DFT results

| crystal | symmetry | system | theory | E_surf [J m-2] |
|---|---|---|---|---|
| monoclinic Rh₁₆Pt₇Ge | Cm, No. 8 | (201̄) face | r²SCAN | 2.29 |
| orthorhombic ZnMo₂O₄ | Ima2, No. 46 | (011) face | r²SCAN | 1.97 |
| rhombohedral Mg₃Ag₄In | R3̄m, No. 166 | (112̄0) face | r²SCAN+rVV10 | 1.04 |
| perovskite SrSnO₃ | Pnma, No. 62 | (001) face | r²SCAN+rVV10 | 1.61 |